Simulation summary

diamond cubic Si (Fd-3m), Sn on Si's site next to interstitial C, charge -1, spin 1/2, about Cs symmetry, nucleus: Si with 3 Si at 2.34 to 2.37 Å and 1 Sn at 2.63 Å, 5.78 Å from the atom with the most spin; r2SCAN on HSE06 geometries (remark: probably depends on the cell's size; the isotropic part lacks core polarization); ²⁹Si a_iso -92.5 MHz; anisotropic ²⁹Si hyperfine constant b (A∥ = a + 2b) -6.24 MHz
4H-SiC (P63mc), interstitial Fe, 4H polytype, charge 0, spin 1, about C3v symmetry, nucleus: Si with 4 C at 1.85 to 2.05 Å and 1 Fe at 2.21 Å, 2.21 Å from the atom with the most spin, mean of 3 alike; r2SCAN on HSE06 geometries (remark: the isotropic part lacks core polarization); ²⁹Si a_iso 11.6 MHz; anisotropic ²⁹Si hyperfine constant b (A∥ = a + 2b) -1.88 MHz